Calculated properties

Y3Zr2Sn2Bi in Cmcm | r2SCAN | density ρ: 7.12 g/cc | signed distance to the hull of all other phases (positive above): 44 meV atom⁻¹ | cohesive energy: 4.84 eV/atom | DOS at the Fermi level: 0.74 per eV per atom
HgIn$_{4}$Se$_{3}$ in Pmn2$_{1}$, orthorhombic | HSE06 | calculated energy gap: 0.13 eV